DFT results

- In2Sn5Bi2 [C2/m], (60-1) surface: r2SCAN+rVV10 E_surf 0.48 J/m2